DFT results

Mg₄Zn₁₂TeS₁₅ in R3m, no. 160, (101̄1) slab by r2SCAN meta-GGA -> surface energy 0.50 J/m²
G-phase Ti₆Ni₁₆Ge₇, (110) slab, treated as non-magnetic by DFT-LDA -> surface energy 2.18 J/m²
Cu₃SbTe₄ in I4̄2m, no. 121, (101) slab by r2SCAN+rVV10 -> surface energy 0.47 J/m²
Ru2VIn in P4/mmm, (103) surface by r2SCAN meta-GGA -> surface energy 2.10 J/m²
ReOs3 in P63/mmc, (10-10) surface by r2SCAN meta-GGA -> surface energy 3.50 J/m²
Ni₂PdSi₄ in R3̄m, no. 166, (101̄7) slab, treated as non-magnetic by r2SCAN meta-GGA -> surface energy 1.57 J/m²
Zr₂SiAsPo₂ in P4̄m2, no. 115, (001) slab by r2SCAN meta-GGA -> surface energy 0.06 J/m²
Hf₃SiC₂ in P6₃/mmc, no. 194, (101̄0) slab by r2SCAN meta-GGA -> surface energy 2.06 J/m²
Cd₄Te₃O₁₁(TeO₃) in P1̄, no. 2, (010) slab by r2SCAN meta-GGA -> surface energy 0.82 J/m²
Ti₂Ta₄Nb₅ in P1̄, no. 2, (012̄) slab by r2SCAN meta-GGA -> surface energy 2.49 J/m²
Cr2MnFeAl2 in P4mm, (103) surface by r2SCAN meta-GGA -> surface energy 1.87 J/m²
Cr₃Ni₇ in C2/m, no. 12, (110) slab by r2SCAN meta-GGA -> surface energy 2.58 J/m²